crystal, case, theory, remark, result
"a 2-atom Ni cluster on θ-TaN(0001), with a full layer of NH in the places of the next N", unreacted with the surface, RPBE, the same calculation in r2SCAN+rVV10 missed its lab check; rests on an intact structure that is metastable against reacting with the surface; an idealized termination, energy of the heaped or upright form less the flat-lying form -0.56 eV
the gas-phase dissociative ionization e⁻ + IrCl3(NH2) → IrCl2(NH2) + Cl⁺ + 2 e⁻, -, ωB97M-V//ωB97X-D3(BJ), not checked against measurements, thermochemical threshold energy at 0 K 15.32 eV